an isolated pair of neutral K and Tc atoms, lowest electronic state found, relative to the separate atoms by scalar-relativistic MP2 (remark: not checked against measurements) -> pair potential V(r) at r = 0.7 Å 511.7 eV, pair potential V(r) at r = 0.8 Å 308.6 eV, pair potential V(r) at r = 0.9 Å 187.3 eV, pair potential V(r) at r = 1 Å 118.4 eV, pair potential V(r) at r = 1.1 Å 76.16 eV, pair potential V(r) at r = 1.2 Å 50.04 eV
zinc-blende Si0.5Ge0.5, He_i, chemically ordered alloy, most stable configuration on the diffusion path by DFT (PBEsol) (remark: a rival form or path lies close; not checked against measurements) -> relaxation volume of the defect with charge 0 4.1 Å3
α-quartz silica (space group P3221), Be_Si, overall spin moment 1 μB when the defect charge is +1, 0 μB when it is 0 by DFT (r2SCAN) (remark: the same atoms are lower as another defect; the spin is unsure) -> mass-weighted atomic displacement between the relaxed +1 and 0 charge states 2.28 amu^½ Å, max. atomic displacement, +1/0 0.24 Å
clean monoclinic ZrO2(-111) slab, C atom (in C6H18N3Zr; bonded to 3 H and N; C-N 1.46 Å) of reacted Zr(NMe2)4 (split into C6H18N3Zr (on O and Zr) and C2H6N (on Zr)), adsorbed at a surface density of 0.75 × 10¹⁴ per cm² by r2SCAN ΔSCF on r2SCAN+rVV10 geometries (remark: not checked against measurements; other products may be lower) -> C 1s XPS chemical shift referenced to carbon bonded to 3 H and N in gaseous tetrakis(dimethylamido)zirconium(IV) -0.85 eV, C 1s initial-state CLS (vs. C bonded to 3 H and N in gas-phase TDMAZr) 0.41 eV, final-state (screening) part of the C 1s shift (relative to C bonded to 3 H and N in gaseous Zr(NMe2)4) -1.26 eV
gas-phase dissociation AsMe2(NCO)⁻ (in loosely held pieces) → AsMe(NCO) + CH3⁻ by ωB97M-V//ωB97X-D3(BJ) (remark: not checked against measurements) -> energy change on dissociation at 0 K 3.05 eV
gaseous As(NMe2)3⁺, doublet, cation of: tris(dimethylamino)arsine by ωB97X-D3(BJ) -> zero point energy (ZPE) 6.786 eV
(2×1) Si(100) with H on every dimer atom, one each, etch step (*O)(*Si)(*SiH)SiH + F2(g) → (*O)(*Si)SiHF + *SiHF (F2 breaking the Si-Si dimer bond; O inserted in one of its back bonds), 1.18 nm² slab cell by RPBE//r2SCAN+rVV10 (remark: not checked against measurements) -> reaction energy ΔEr from the isolated reactants to the product -7.38 eV, energy change of reaction from isolated reactants to product, best site found -7.43 eV
Er-doped rutile TiO2 with 1 Er replacing Ti and 1 interstitial H per 8 formula units, lowest-energy configuration found, relaxed to zero stress, space group P1, ideal rutile axes with a ≤ b, single domain at 0 K and constant strain by DFT (LDA) (remark: the same calculation in r2SCAN+rVV10 missed its lab check; undoped rutile TiO2 comes out much too soft) -> lowest principal static dielectric constant 35.5, middle eigenvalue of the static dielectric tensor 76.0, static dielectric constant κ along the highest-permittivity principal axis 97.8
4H-silicon carbide, Co_Si, 4H polytype, charge 0, spin 1/2, on the hexagonal site of Si, about Cs symmetry, nucleus: Si with 4 C at 1.88 to 1.90 Å, 3.06 Å from the atom with the most spin, mean of 4 alike by DD-PBE0 on HSE06 geometries (remark: may be spin-contaminated) -> Voronoi atomic spin population ρ 0.001 electrons
the gas-phase ion-pair formation e⁻ + Si(OH)3(OMe) → Si(OH)3⁺ + OCH3⁻ + e⁻ by PBE0-D3(BJ)//ωB97X-D3(BJ) (remark: not checked against measurements) -> 0 K thermochemical limit for the reaction 10.43 eV
thermal ALD of Al3Ta on Al-terminated Al3Ta(110) using TaF5 and then Al(C2H5)3, doses: 10 Pa for 2 s then 100 Pa for 10 s, with 5 s purges by a mean-field microkinetic model on optB88-vdW//rev-vdW-DF2 (worse than guessing on published processes) (remark: this model missed its lab check; the cycles deposit an excess of the co-reactant's metal, off the film's composition; the amount may depend on the film's assumed reach; the co-reactant alone keeps depositing its own metal) -> net Al GPC at 400 °C 85000 atoms/nm², net Ta GPC at 400 °C 10 atoms/nm²
F on O's site in amorphous In-Ga-Zn oxide (In:Ga:Zn = 1:4:1), at an O site originally bonded to Ga at 1.90 Å, Ga at 1.90 Å, Ga at 1.92 Å, Fermi level at the conduction band minimum, against ½F2 and ½O2 by hybrid DFT (HSE06) (remark: a learned potential made the glass; not checked against measurements; one site in one model; may include the glass's own relaxation; includes a lasting rearrangement of the glass) -> formation energy in charge state -1 0.37 eV
freestanding (011)-oriented HfO2 thin film 8 cation layers thick, cut from the ferroelectric orthorhombic Pca2_1 phase, c-axis polarization, substitution of 2 F for one O on both sides of the slab (3 per side, cell area 37 Å²) by r2SCAN on r2SCAN+rVV10 geometries (remark: not checked against measurements; includes the effect of the field from its faces' net charge) -> slab excess energy over the bulk crystal and isolated HF and H2O at 0 K, divided by the combined area of both faces -0.791 J/m2, formation energy relative to bulk monoclinic P21/c and gas-phase HF and H2O at 0 K -167.6 meV per cation
reaction Ti(N(CH3)2)2Cl* + AlH(CH3)2Cl* → Ti(N(CH3)2)2(CH3)Cl* + AlH(CH3)Cl* on Al-terminated Al3Ti(110) by harmonic transition-state theory on rev-vdW-DF2 (remark: this method missed its lab check on barriers) -> log10(kf/s⁻¹) at 200 °C, per site at unit coverages 2.1, log10(kf/s⁻¹) at 300 °C, per site at unit coverages 3.7, log10(kf/s⁻¹) at 400 °C, per site at unit coverages 4.8, log10 of the backward rate constant in site⁻¹ s⁻¹ at 300 °C and unit coverages 5.8
amorphous InGaZnO4 with a surface OH density of 6.9 nm⁻², C atom (in CO; bonded to O, and to O and In of the surface) of reacted CO (turned into CHO2 (with OH from the slab, on In and Zn)), adsorbed at a surface density of 0.86 × 10¹⁴ per cm² by r2SCAN on r2SCAN+rVV10 geometries (remark: one small patch, and a learned potential made the glass; the surface is metastable, as it has a lower form; other products may be lower) -> ground-state QTAIM charge of C 1.27 e
amorphous indium-gallium oxide (1:5 In:Ga), In atom (with a share of the trapped electrons; neighbours O at 2.19, 2.24, 2.25 and 2.55 Å; nearest metal Ga at 2.64 Å; 3.01 Å from the defect) at interstitial H (charge -1; as a hydroxyl; nearest metals Ga at 2.5 Å, In at 2.5 Å, Ga at 2.5 Å, Ga at 2.8 Å and In at 2.9 Å) by DFT (r2SCAN) (remark: such values missed their lab check, which had only other elements; a learned potential made the glass; metals trap two of the electrons, and in HSE06 such forms are almost never as stable as charge +1; the sign means little, as η is near 1) -> ¹¹⁵In nuclear quadrupole coupling constant (C_Q) 368 MHz, EFG tensor asymmetry 0.94